Calculated properties

PBEsol predicts that CSi3 (space group P-4m2) (+6.75% shear strain between [100] and [001]) has a density of states at the Fermi level of 0.146 states/eV per atom.
r²SCAN gives vanadium tungsten oxide (VWO$_{5}$) (space group I4mm) a density of states at the Fermi level of 0.269 states/eV per atom and a spin polarisation near the Fermi level of 83.97 %.
PBE predicts that CoRuSi$_{2}$Ge$_{2}$ (space group R-3m) has a density of states at the Fermi level of 0.298 states/eV per atom.
LAK gives the Re-Ni-Sn compound Re$_{2}$NiSn (space group Ama2) a density of states at the Fermi level of 0.633 states/eV per atom.
PBE+D3 predicts that copper zinc oxide (CuZn$_{3}$O$_{4}$) (space group P3m1) has a density of states at the Fermi level of 0.415 states/eV per atom, a spin polarisation near the Fermi level of -43.69 % and a largest spin moment on one atom of 0.235 μB.
PBEsol gives Cs$_{2}$AuPCl$_{6}$ (space group P4/mmm) (remark: doubtful: the k-mesh, or the interpolation on it, may be too coarse) a density of states at the Fermi level of 0.139 states/eV per atom.
LDA (VWN) predicts that GeSb (space group Fm-3m) has a density of states at the Fermi level of 0.540 states/eV per atom and a mean Fermi velocity of 14.01 10⁵ m/s.
LDA gives lanthanum nitride (LaN) (space group Fm-3m) (in the unit cell of PrN) a density of states at the Fermi level of 0.272 states/eV per atom and a mean Fermi velocity of 3.588 10⁵ m/s.
PBE gives molybdenum titanium carbide (MoTiC$_{2}$) (space group P6$_{3}$mc) (pressure: 6 GPa) (remark: doubtful: the k-mesh, or the interpolation on it, may be too coarse) a density of states at the Fermi level of 0.498 states/eV per atom.
rSCAN gives the Sn-Cu-Au compound Sn$_{4}$CuAu$_{3}$ (space group P-3m1) ((0001) in-plane biaxial strain of +2%) a density of states at the Fermi level of 0.329 states/eV per atom, an energy relative to the unstrained cell of 8.690 meV/atom and a mean in-plane stress, positive in tension of 3.071 GPa.
PBEsol gives tantalum chromium carbide (TaCrC$_{2}$) (space group R-3m) (in the unit cell of TaWC$_{2}$) a density of states at the Fermi level of 0.478 states/eV per atom, a mean Fermi velocity of 4.414 10⁵ m/s, a spin polarisation near the Fermi level of 29.43 % and a largest spin moment on one atom of 1.764 μB.
PBE predicts that Si$_{4}$Ge$_{3}$C (space group P-43m) (ε_[111] = -1%, uniaxial) has a density of states at the Fermi level of 0.061 states/eV per atom, an energy relative to the unstrained cell of 1.089 meV/atom and a uniaxial stress, positive in tension of -1.812 GPa.
LDA gives tantalum platinum sulfide (TaPtS$_{4}$) (space group P2/m) (in the unit cell of VPtS$_{4}$) a density of states at the Fermi level of 0.676 states/eV per atom.
revTPSS predicts that tungsten vanadium oxide (WVO$_{4}$) (space group Cmmm) has a density of states at the Fermi level of 0.295 states/eV per atom, a spin polarisation near the Fermi level of 67.13 % and a largest spin moment on one atom of 1.702 μB.
PBE gives hafnium tantalum carbide (HfTaC$_{2}$) (space group R-3m) a density of states at the Fermi level of 0.282 states/eV per atom and a mean Fermi velocity of 8.046 10⁵ m/s.
r2SCAN+rVV10 gives scandium bismuth iron oxide (ScBiFe$_{2}$O$_{6}$) (space group R3) a density of states at the Fermi level of 0.679 states/eV per atom, a spin polarisation near the Fermi level of -24.23 % and a largest spin moment on one atom of 3.825 μB.
LDA predicts that TiSiS2 (space group Pmm2) (+0.5% uniaxial strain along [100]) has a density of states at the Fermi level of 0.189 states/eV per atom, a mean Fermi velocity of 4.352 10⁵ m/s and a uniaxial stress, positive in tension of 0.672 GPa.
WC gives the Li-In-Sn-Pb compound Li$_{2}$In$_{3}$Sn$_{2}$Pb (space group Pmmm) a density of states at the Fermi level of 0.446 states/eV per atom.
PBEsol predicts that the Ca-Cu compound CaCu$_{5}$ (space group F-43m) (in the unit cell of CaAu$_{5}$) (remark: doubtful: the k-mesh, or the interpolation on it, may be too coarse) has a density of states at the Fermi level of 0.483 states/eV per atom.
PW91 gives hafnium niobium carbide (Hf$_{2}$NbC$_{3}$) (space group P-3m1) a density of states at the Fermi level of 0.270 states/eV per atom.
PBE+D3(BJ) predicts that Bi2Te3-type In$_{2}$Te$_{3}$ has a density of states at the Fermi level of 0.239 states/eV per atom.
r²SCAN predicts that the La-Y-Pt-Ga compound LaYPt$_{4}$Ga$_{4}$ (space group P4mm) ((001) in-plane biaxial strain of -1%) (remark: doubtful) has a density of states at the Fermi level of 0.577 states/eV per atom.
PBE predicts that the Pd-Cu-In-Ga compound Pd$_{2}$Cu$_{2}$InGa (space group P-6m2) (in the unit cell of Ni$_{2}$Cu$_{2}$InGa) has a density of states at the Fermi level of 0.320 states/eV per atom.
optB88-vdW gives ordered TaS$_{1.5}$Se$_{0.5}$ (space group P3m1) a density of states at the Fermi level of 0.883 states/eV per atom.